Calculated properties

Task: estimate the a photodiode's simulation (drift-diffusion, with HSE06's gap and AMSET on r²SCAN's bands) result for Pd₂P₃S (No. 15) (wavelength: 630, thickness: 500, diameter: 5, bias: 0, gap: HSE06, bands: semilocal).
Answer: QE at 630 nm 99 %

Task: estimate the a photodiode's simulation (drift-diffusion, with HSE06's gap and AMSET on r²SCAN's bands) result for WAs₂Te₂ (No. 156) (wavelength: 630, thickness: 500, diameter: 5, bias: 0, gap: HSE06, bands: semilocal).
Answer: QE at 630 nm 100 % and J_sat 1614.5 A/cm²